When Hg3Mg4Se3Te4 in R3m is calculated with PBEsol, the volume is 30.9 Å³ per atom.

We ran LAK on infinite-layer CaCuO2 and found that its volume is 12.1 Å³ per atom.

When C3HfNTa4 in Cm (under uniaxial strain of -0.5% in the [100] direction) is calculated with PBEsol, the volume is 12.1 Å³ per atom.

We ran PBEsol on AlPtW6 in P4/mmm and found that its volume is 15.4 Å³ per atom.